Computed values

formula & symmetry & system & functional & bond distance r_In–As (bond with the largest elongation, ε$_{tensile}$ = 12.5%) [angstrom] & bond distance r_In–As (bond with the largest elongation, ε$_{tensile}$ = 15%) [angstrom] & bond distance r_In–As (bond with the largest elongation, ε$_{tensile}$ = 17.5%) [angstrom] & bond distance r_In–As (bond with the largest elongation, ε$_{tensile}$ = 20%) [angstrom] & bond distance r_In–As (bond with the largest elongation, ε$_{tensile}$ = 21.4%) [angstrom] & bond distance r_In–As (bond with the largest elongation, ε$_{tensile}$ = 22.5%) [angstrom] \\
\hline
InAs & F$\bar{4}$3m, cubic & [111] tensile test at a constant confining pressure of 4 GPa, other stresses relaxed, stress and strain measured from the hydrostatically compressed state & r²SCAN & 2.779 & 2.836 & 2.896 & 2.989 & 3.042 & 3.088 \\